GeNi3Si3V in #6 was studied in PBE, where its calculated VBM–CBM gap equals 0.00 eV.

GeN4Si2 in #11 (+1% uniaxial strain along [100]) was studied in PBE, where its calculated VBM–CBM gap equals 3.85 eV.

sinoite (N2OSi2) (-2.4% biaxial strain in the (010) plane) was studied in HSE06@PBE, where its calculated VBM–CBM gap equals 6.93 eV.

CdMg2O4Zn in #156 (at 3 GPa) was studied in HSE06+D4, where its calculated VBM–CBM gap equals 2.53 eV.

GeSb2SeTe3 in #160 (+1.2% uniaxial strain along [0001]) was studied in PBEsol, where its calculated VBM–CBM gap equals 0.00 eV.

layered CoLiO2 in #166 (+3% uniaxial strain along [0001]) was studied in LDA, where its calculated VBM–CBM gap equals 0.84 eV.

1:2 ordered perovskite Ba3MgNb2O9 (-3.6% uniaxial strain along [0001], other dimensions held) was studied in PBE0@PBE, where its calculated VBM–CBM gap equals 5.24 eV.

VTiCN in P4/mmm (+1.2% shear strain between [001] and [110]) was studied in LDA, where its calculated VBM–CBM gap equals 0.00 eV.